Calculated properties

Calculations on Rh(EtCp)(chd) adsorbed on Rh(111) (chd: 1,3-cyclohexadiene) with detailed balance with unit sticking on optB88-vdW//rev-vdW-DF2 (remark: the same calculation in rev-vdW-DF2 missed its lab check on binding energies) yield a log10 of the desorption rate constant in s⁻¹ (200 °C) of 1.6, a log10 of the desorption rate constant in s⁻¹ (300 °C) of 4.4 and a log10 of the desorption rate constant in s⁻¹ (400 °C) of 6.3.